Computed values

## LiVO₂ [R3̄m]
GGA-PBEsol results
calculated band gap Eg: 0.0 eV

## Sb (elemental antimony), (101̄1)-cut slab, about 11 Å thick, with Bi for the outermost Sb
HSE results
remark: doubtful: this k-mesh is coarse for a metal
vacuum work function: 4.2 eV

## kieserite-type MgH₂SeO₅, Zn_Mg, 1 in 4
HSE06@PBE results
calculated largest energy gap near the Fermi level: 5.551 eV
calculated highest occupied to lowest unoccupied eigenvalue gap: 5.551 eV

## Cu2GaAlO4 [P-3m1], (11-20) surface, 7.4 Å film
GGA-PBE results
surface energy: 1.0 J/m2

## Si₃N₄ (trisilicon tetranitride), (0001)-cut slab, about 7 Å thick
HSE06@PBE results
E_vac − E_VBM: 6.6 eV

## Zr₄CuHg [P4/mmm], (101) facet, 6.2 Å film
GGA-PBE results
calculated band gap Eg: 0.0 eV

## RuCo₅ [C2/m], (100) facet, 6.1 Å film
GGA-PBEsol results
vacuum work function: 5.2 eV

## AlN (aluminium nitride), two-dimensional structure
WC results
E_vac − E_VBM: 5.4 eV

## LiSbO₂ [P4mm], two-dimensional structure, 1 layer
rVV10 results
remark: doubtful
E_vac − E_VBM: 5.0 eV

## Cu₂SeSO₈ [Amm2]
GGA-PBEsol results
magnetic moment: 0.2 μB/atom

## Ni3Cu [I4/mmm], (100) surface, 3.5 Å film
GGA-PBE results
surface energy: 2.0 J/m2

## RbKAg₈Te₃Se₃ [Pmm2]
MACE-MPA-0 (machine-learned potential) results
average volume per atom: 27 Å^3/atom